DFT results

With r2SCAN + T-matrix and Boltzmann transport, we obtain for a substitutional Ni impurity at the Zn site (NiZn) in zincite (zinc oxide) (charge state +1, 3 unpaired electrons, free-carrier scattering neglected, defect concentration 1 × 10²⁰ cm⁻³) (remark: this method missed its lab check on dopants that give free carriers; the defect's scattering is probably a little low; leaves out scattering by the defect's spin or reorientation; the longest shear waves are probably too slow) a mode-averaged phonon-defect scattering rate at ν = 0.5 THz of 0.0078 ns⁻¹ and a mode-averaged phonon-defect scattering rate at ν = 1 THz of 0.10 ns⁻¹.
With HSE06 (partly with r2SCAN force constants) + T-matrix and Boltzmann transport, we obtain for a substitutional In impurity at the Ga site (InGa) in cubic gallium phosphide (neutral, defect concentration 1 × 10²⁰ cm⁻³) (remark: the same calculation in r2SCAN missed its lab check) a mode-averaged phonon-defect scattering rate at ν = 0.5 THz of 0.0051 ns⁻¹, a mode-averaged phonon-defect scattering rate at ν = 1 THz of 0.11 ns⁻¹, a mode-averaged phonon-defect scattering rate at ν = 1.5 THz of 1.1 ns⁻¹, a mode-averaged phonon-defect scattering rate at ν = 2 THz of 14 ns⁻¹ and a mode-averaged phonon-defect scattering rate at ν = 3 THz of 46 ns⁻¹.
With r2SCAN + T-matrix and Boltzmann transport, we obtain for C in an interstitial position (C$_{\mathrm{i}}$) in α-alumina (space group R$\bar{3}$c, #167) (charge state +4, free-carrier scattering neglected, defect concentration 1 × 10²⁰ cm⁻³) (remark: this method missed its lab check on dopants that give free carriers; the defect's scattering is probably a little low) a mode-averaged phonon-defect scattering rate at ν = 2 THz of 1.4 ns⁻¹, a mode-averaged phonon-defect scattering rate at ν = 3 THz of 6.6 ns⁻¹, a mode-averaged phonon-defect scattering rate at ν = 4 THz of 25 ns⁻¹, a mode-averaged phonon-defect scattering rate at ν = 6 THz of 260 ns⁻¹, a mode-averaged phonon-defect scattering rate at ν = 8 THz of 290 ns⁻¹ and a mode-averaged phonon-defect scattering rate at ν = 12 THz of 300 ns⁻¹.
Calculations on Co on Ga's site in β-Ga2O3 (space group C2/m) (octahedral Ga site, neutral, 1e20 defects/cm³) with r2SCAN + T-matrix and Boltzmann transport (remark: this method missed its lab check; the longest shear waves are probably too slow) yield a mode-averaged phonon-defect scattering rate at ν = 1 THz of 0.060 ns⁻¹.